{"compound": "Ge4Se3S", "space_group": "P-1, no. 2", "system": "boron atom occupying a selenium lattice site, ordered alloy, Wyckoff position 2i, coordinated by 3 Ge at an average distance of 2.56 Å", "method": "DD-RSH-CAM", "remark": "this charge state isn't settled", "distance between B and its nearest neighbor Ge in the -3 charge state [Å]": 2.11, "off-centre displacement of the B atom at charge -3 [Å]": 0.22}
{"compound": "GeAsSe", "space_group": "Pnna", "system": "B on Se's site", "method": "r2SCAN+rVV10", "distance between B and its nearest neighbor Ge in the -2 charge state [Å]": 2.02, "off-centre displacement of the B atom at charge -2 [Å]": 0.97, "distance between B and its nearest neighbor Ge in the -3 charge state [Å]": 2.11, "off-centre displacement of the B atom at charge -3 [Å]": 0.80}